First-principles data

fluorite-type CoSi₂ (space group Fm3̄m) | DFT-r2SCAN | calculated energy band gap: 0.0 eV